Computed values

Formula & Case & Functional & Remark & Mo 3d5/2 binding energy (referenced to the Fermi level, calibrated to one measured line) [eV] & XPS chemical shift of Mo 3d5/2 from the substrate component [eV] & Initial-state term of ΔEB(Mo 3d5/2) relative to the substrate line [eV] & Mo 3d5/2 final-state shift vs. the substrate line [eV] \\
\hline
bare Mo(110) surface & surface Mo atom (bonded to H and 10 Mo, and to O of the adsorbate; 0.1 Å above the adsorbate-free surface's top heavy atom) beside reacted H2O (split into OH (on Mo) and H (on Mo)), 0.89 nm⁻² coverage & r2SCAN ΔSCF on r2SCAN+rVV10 geometries & other products may be lower & 227.91 & 0.01 & 0.18 & -0.17 \\